rock-salt lead monoselenide [Fm-3m] | DFT-PBE | K0: 48 GPa; vs experimental value: bulk modulus = 48.5 GPa
P2PbSi [P3m1], +1.6% biaxial strain in the (0001) plane | HSEsol | calculated bandgap energy: 0.8 eV
Sc2YN3 [P-3m1] | mBJ | electron effective mass m*: 0.32 m₀
MgO7Si2Sn [C2] | DFT-PBE | lowest zone-center optical phonon frequency (negative if imaginary): 106.6 cm⁻¹ | mean electronic dielectric constant ε∞: 3.212